formula & symmetry & system & method & remark & formation energy [eV] \\
\hline
Co3NiSi8 & Cmmm, no. 65 & neutral missing Co atom (site 1 of 2), 24-atom cell, from the pure elements & DFT-LDA & doubtful: it includes the strain energy of another functional's geometry & 3.25 \\